DFT results

CuZnGaSe3 in No. 8, (010) facet, 4.0 Å slab | HISS | E_vac − E_VBM 6.23 eV
AuBO2 in No. 15 | r2SCAN+D3(BJ) | formation energy -1.41 eV atom⁻¹